First-principles data

## gaseous SiEt3Cl, name: chlorotriethylsilane
ωB97X-D3(BJ) results
Si-C distance (center to ligand): 1.866 Å
Si-Cl distance: 2.081 Å
smallest C-Si-C angle: 111 degrees
largest C-Si-C angle: 112 degrees
smallest C-Si-Cl angle: 107 degrees
largest C-Si-Cl angle: 108 degrees